DFT results

1. PbSi3O8 (space group C2, No. 5), neutral F interstitial defect, relative to the pure elements, supercell of 24 atoms: SevenNet-0 (machine-learned potential) defect formation energy -0.45 eV
2. Sn2SiGe3 (space group P3m1, No. 156), neutral Si vacancy (next to 4 Sn), relative to the pure elements, supercell of 36 atoms: PET-OMat-S (machine-learned potential) defect formation energy 1.27 eV